Q: What does AM05 give for V_Si⁰ in FeSiAs [F-43m] (24-atom cell, from the pure elements)?
A: The formation energy is 1.4 eV.

Q: What does r²SCAN+SOC give for Pt_Ag⁰ in Cu3AgPt [R3m] (35-atom cell, from the pure elements) (remark: doubtful: it includes the strain energy of another functional's geometry)?
A: The formation energy is -0.1 eV.

Task: estimate the PBE result for a neutral S vacancy (site 2 of 2) in KS [P-62m] (36-atom cell, S-rich).
Answer: formation energy 1.0 eV

Task: estimate the PBE+D3(BJ) result for V_Cl⁰ in β-magnesium dichloride (27-atom cell, Mg-rich).
Answer: formation energy 1.7 eV

Task: estimate the MACE-MPA-0 (machine-learned potential) result for V_N⁰ (next to 3 Al and 3 Sc) in AlInScN3 [P3m1] (24-atom cell, from the pure elements).
Answer: formation energy 3.7 eV

Task: estimate the SCAN result for V_Ag⁰ (site 1 of 2) in TcReAg2O8 [I-4] (24-atom cell, from the pure elements) (remark: doubtful: it includes the strain energy of another functional's geometry).
Answer: formation energy 1.8 eV

Q: What does WC give for a neutral Tl vacancy in TlBiS2 [R-3m] (28-atom cell, from the pure elements) (remark: doubtful: it includes the strain energy of another functional's geometry)?
A: The formation energy is 1.5 eV.

Task: estimate the PET-OMat-S (machine-learned potential) result for Cr_Mo⁰ in Cr2MoSi6 [C222] (36-atom cell, from the pure elements).
Answer: formation energy 0.2 eV

Q: What does PBE give for Cd_Zn⁰ (site 2 of 3) in ordered Cd0.25Zn0.75O [P3m1] (32-atom cell, from the pure elements) (remark: doubtful: it includes the strain energy of another functional's geometry)?
A: The formation energy is 1.4 eV.

Q: What does PBE give for V_P⁰ (next to 1 Al, 2 Ga and 1 In) in ordered In0.4Ga0.4Al0.2P [Cm] (30-atom cell, from the pure elements) (remark: doubtful: it includes the strain energy of another functional's geometry)?
A: The formation energy is 3.0 eV.

Task: estimate the RPBE result for O_i⁰ in Al2AsPO8 [I-4] (24-atom cell, from the pure elements) (remark: doubtful: it includes the strain energy of another functional's geometry).
Answer: formation energy 2.1 eV

Q: What does revPBE give for P_Sn⁰ in rock-salt tin monophosphide [Fm-3m] (32-atom cell, P-rich) (remark: doubtful: it includes the strain energy of another functional's geometry)?
A: The formation energy is 0.5 eV.